Simulation summary

With r2SCAN ΔSCF on r2SCAN+rVV10 geometries, we obtain for a surface O atom (bonded to Si, and to Si of the adsorbate; 0.5 Å below the adsorbate-free surface's top heavy atom; one of 3 alike) beside the adsorbed product of the step O-H* + (O)2SiCl2* → (O)3SiCl* + HCl (earlier: SiCl4 binds at O-H and loses Cl as HCl, then the grafted group loses Cl as HCl to another O-H) on OH-terminated amorphous SiO2 (4.1 OH nm⁻²) (adsorbate coverage of 0.69 per nm²) (remark: its lab check passed, but had no case like this; one small patch, and a learned potential made the glass; the surface is metastable, as it has a lower form; the product may have lower forms) a core-level O 1s binding energy (from the vacuum level of the adsorbate-free surface, calibrated to one measured line) of 538.28 eV, a core-level O 1s binding-energy shift (relative to the substrate's own line) of 0.07 eV, an initial-state part of the O 1s shift (relative to the substrate's own line) of 0.02 eV and a final-state (screening) part of the O 1s shift (relative to the substrate's own line) of 0.05 eV.